First-principles data

4H-carborundum, point defect Ni_Si, 4H polytype, charge 0, spin 1, on the hexagonal site of Si, about Cs symmetry, nucleus: C with 3 Si at 1.87 to 1.91 Å and 1 Ni at 1.95 Å, 1.95 Å from the atom with the most spin, mean of 2 alike
functional: r2SCAN on HSE06 geometries
remark: in a test radical the isotropic part was over 25% off the all-electron value
carbon-13 contact hyperfine coupling: 7.52 MHz
¹³C anisotropic hyperfine parameter b (A∥ = a + 2b): -3.57 MHz